Computed values

According to HSE06, MgCd3S4 [R3m] has a calculated E$_{g}$ (direct) of 2.444 eV.
According to PET-MAD-S 1.6 (machine-learned potential), InZn$_{2}$Cu$_{3}$Hf$_{3}$Mg$_{3}$ [Imm2] has a Hill-averaged shear modulus G$_{H}$ of 47.80 GPa, an isotropic Young's modulus in the Voigt–Reuss–Hill (VRH) scheme of 123.8 GPa, a largest normal-mode wavenumber at the simulation cell's Brillouin-zone center of 297.3 1/cm, a ΔH$_{mix}$ relative to MgHfCuZn (F$\bar{4}$3m) and MgHfCuIn (F$\bar{4}$3m) of -4.459 meV/atom, a VRH Poisson's ratio of 0.295 and a longitudinal sound velocity v$_{l}$ (polycrystalline) of 4.383 km/s.
As measured, unstrained HgSe (F-43m) has a band gap of 0.0 eV (zero-gap material). At the HSE06+D3(BJ) level, cinnabar-type mercury(II) selenide (+1.5% (11$\bar{2}$0) biaxial strain) shows a calculated E$_{g}$ (direct) of 1.362 eV, a ΔE vs. the undeformed cell of 2.269 meV/atom and an average in-plane stress (σ$_{xx}$ + σ$_{yy}$)/2 (tensile > 0) of 0.928 GPa.
According to SevenNet-0 (machine-learned potential), CrB-type YGe [Cmcm] (+2.4% shear strain between [010] and [100]) has a lowest zone-center optical phonon frequency (negative if imaginary) of 72.46 1/cm.